Computed values

| Crystal | Case | Method | Remark | Kinetic energy of the slab (at 148.3 fs) [eV] | Kinetic energy of the slab (at 172.3 fs) [eV] | Kinetic energy of the slab (at 244.3 fs) [eV] | Kinetic energy of the slab (at 316.3 fs) [eV] | Kinetic energy of the slab (at 352.3 fs) [eV] | Kinetic energy of the slab (at 424.3 fs) [eV] |
|---|---|---|---|---|---|---|---|---|---|
| clean Pt(111) surface | one impact of a neutral 4 eV Xe atom, polar angle of incidence 45°, impact parameters of 1.53 Å and 1.54 Å with respect to two first-layer Pt atoms, surface temperature 0 K, depth counted downward from the top host atom | r2SCAN molecular dynamics | one trajectory, not a mean | 0.32 | 0.77 | 0.54 | 0.62 | 0.76 | 0.62 |